DFT results

Task: estimate the r²SCAN+U result for Fe₂(NH₂)F₅ in C2.
Answer: volume 11 Å³ per atom

Q: What does r2SCAN meta-GGA give for Lu₂Co₁₅Ni₂ in R3̄m?
A: The volume is 12 Å³ per atom.

Task: estimate the r2SCAN meta-GGA result for ZrWC₂ in P6₃/mmc.
Answer: density 10.88 g/cm³, energy above competing phases 25 meV/atom, cohesive energy 7.79 eV/atom and states at Fermi level 0.03 per eV per atom

Task: estimate the r²SCAN+U+rVV10 result for Fe2Si2O5(OH)4 in P1.
Answer: largest atomic moment 4.03 μB, magnetisation 0.00 T and lead of parallel spins over the best other order -5 meV per magnetic atom

Task: estimate the DFT (PBE) result for Rb₃LuCl₆ in R3̄c.
Answer: density 2.95 g/cm³, energy above competing phases -23 meV/atom and cohesive energy 3.68 eV/atom

Task: estimate the r2SCAN meta-GGA result for Ta₃V₂Os₃ in C2.
Answer: net moment 0.0 μB per atom

Q: What does r2SCAN meta-GGA give for Na₃MnPO in P4/nmm?
A: The largest atomic moment is 3.80 μB, the magnetisation is 0.00 T and the lead of parallel spins over the best other order is -542 meV per magnetic atom.

Q: What does r2SCAN meta-GGA give for MgRh₂Tl in Fm3̄m?
A: The net moment is 0.0 μB per atom.

Q: What does r²SCAN+rVV10 give for Bi2Sn2Te2S3 in P-3m1?
A: The volume is 28 Å³ per atom.

Task: estimate the r2SCAN meta-GGA result for Eu₄Cr₂N₅H₃ in Pmmm.
Answer: energy of formation -0.9 eV per atom

Task: estimate the r2SCAN meta-GGA result for Y2Hf2O7 in Cmcm.
Answer: volume 13 Å³ per atom

Task: estimate the r2SCAN meta-GGA result for zavaritskite (bismuth oxyfluoride).
Answer: density 9.30 g/cm³, energy above competing phases -24 meV/atom and cohesive energy 3.92 eV/atom
When BiOF (P4/nmm) is measured, the density is 9.1 g/cm³ (E0_1 type).

Task: estimate the DFT (PBE) result for VMo₃N₄ in P6₃mc.
Answer: net moment 0.0 μB per atom

Q: What does the filling of voids (a learned potential's choice of filling) give for BaNi2Ge2O8 in P-1 (element: Li)?
A: The Li atoms taken up per formula unit is 2.

Q: What does DFT (PBE) give for WIr4Cu5 in P4/mmm?
A: The energy of formation is -0.1 eV per atom.

Q: What does r2SCAN meta-GGA give for BaSi3 in P63/mmc?
A: The volume is 23 Å³ per atom.

Q: What does r²SCAN+U give for KCu₂MoF₆ in P312?
A: The density is 4.07 g/cm³ and the energy above competing phases is 331 meV/atom.

Q: What does r2SCAN meta-GGA give for cubic copper ferrite in Fd3̄m?
A: The energy of formation is -1.3 eV per atom.
Experimentally, CuFe2O4 (phase not stated) has a formation enthalpy of -230.69 kcal/mol (single crystal, 298 K).

Q: What does r²SCAN+U give for BeMnAlO₄ in Imma?
A: The largest atomic moment is 3.29 μB, the magnetisation is 0.00 T and the lead of parallel spins over the best other order is -67 meV per magnetic atom.

Q: What does r2SCAN meta-GGA give for CuNbS₃ in Pnma?
A: The calculated band gap is 0.4 eV.

Q: What does HSE06 hybrid DFT give for wurtzite boron phosphide?
A: The net moment is 0.0 μB per atom.

Q: What does r2SCAN meta-GGA give for Re₂FeB₂ in Immm?
A: The density is 14.97 g/cm³, the cohesive energy is 6.62 eV/atom and the states at Fermi level is 0.46 per eV per atom.

Task: estimate the DFT (PBE) result for rhombohedral rubidium germanium bromide in R3m.
Answer: density 3.49 g/cm³, energy above competing phases 12 meV/atom and cohesive energy 2.82 eV/atom

Q: What does r²SCAN+U give for Ca₂MnTiO₆ in P2₁/c?
A: The energy of formation is -3.0 eV per atom.

Q: What does r2SCAN meta-GGA give for TiP-type zirconium monoarsenide?
A: The energy of formation is -1.3 eV per atom.

Q: What does r2SCAN meta-GGA give for ScRe₂ in P6₃/mmc?
A: The net moment is 0.0 μB per atom.

Task: estimate the HSE06 hybrid DFT result for Ag3AsO4 in P-43n.
Answer: energy of formation -0.7 eV per atom
Experiment gives it a formation enthalpy of -634.3 kJ/mol, or -0.8218 eV/atom (298 K).

Task: estimate the DFT (PBE) result for GdPt₅ in P6/mmm.
Answer: net moment 1.2 μB per atom

Task: estimate the DFT (PBE) result for CdNi₃O₆ in R3.
Answer: density 6.27 g/cm³, energy above competing phases 68 meV/atom and cohesive energy 4.13 eV/atom

Q: What does rev-vdW-DF2 give for PbSnTe2 in R-3m?
A: The net moment is 0.0 μB per atom.

Task: estimate the r2SCAN meta-GGA result for Rb₂AgRhF₆ in Fm3̄m.
Answer: density 5.04 g/cm³, energy above competing phases -38 meV/atom and cohesive energy 3.77 eV/atom

Q: What does DFT (PBE) give for SrAlBO₄ in P6₃?
A: The density is 3.71 g/cm³, the energy above competing phases is 52 meV/atom and the cohesive energy is 6.23 eV/atom.